vdW-DF3-opt2 gives a Be atom occupying a Zn lattice site (Be_Zn) in kesterite copper zinc germanium sulfide in I-4 (1 out of 4) (remark: doubtful: it includes the strain energy of another functional's geometry) a substitution energy of -0.55 eV. r²SCAN-L predicts that an Ag atom occupying a Mg lattice site (Ag_Mg) in inverse spinel magnesium indium oxide in Imma (1 out of 4) (remark: doubtful: it includes the strain energy of another functional's geometry) has a substitution energy of 6.19 eV.